{"formula": "Y4As3Te", "sg": "P63/mmc", "xc": "r2SCAN+rVV10", "d_NN(Y–As) [Å]": 2.83, "d_NN(Y–Te) [Å]": 3.15}
{"formula": "CaPd2P", "sg": "Pnma", "xc": "DFT-r2SCAN", "d_NN(Pd–P) [Å]": 2.43, "d_NN(Ca–P) [Å]": 2.91}
{"formula": "monoclinic AmNa3F6", "sg": "P21/c, monoclinic", "xc": "DFT-r2SCAN", "d_NN(Na–F) [Å]": 2.20, "d_NN(Am–F) [Å]": 2.26}
{"formula": "cubic PuBiCs2O6", "sg": "Fm-3m, cubic", "xc": "r2SCAN+U", "d_NN(Pu–O) [Å]": 2.03, "d_NN(Bi–O) [Å]": 2.38, "d_NN(Cs–O) [Å]": 3.12}
{"formula": "monoclinic PbTe", "sg": "Cm, monoclinic", "xc": "r2SCAN+rVV10", "d_NN(Pb–Te) [Å]": 3.00}
{"formula": "(PCl6)(P5N4Cl12)", "sg": "P21/m", "xc": "r2SCAN+rVV10", "d_NN(P–N) [Å]": 1.53, "d_NN(P–Cl) [Å]": 1.98}
{"formula": "CsCuMgS2", "sg": "Cmme", "xc": "r2SCAN+rVV10", "d_NN(Cu–S) [Å]": 2.15, "d_NN(Mg–S) [Å]": 2.46, "d_NN(Cs–S) [Å]": 3.53}
{"formula": "tetragonal MoV5Sb2", "sg": "P-4m2, tetragonal", "xc": "DFT-r2SCAN", "shortest V–V distance [Å]": 2.45, "d_NN(V–Mo) [Å]": 2.48, "d_NN(V–Sb) [Å]": 2.73}